Simulation summary

Si vacancy near the Si3N4/Si(111) interface, Si side of interface 1, 1.7 Å in, site bound to 4 Si; DFT-r2SCAN (remark: one site in one model; one charge is only metastable; the same calculation in HSE06 missed its lab check); Et − Ev (-1/-2), Si 0.94 eV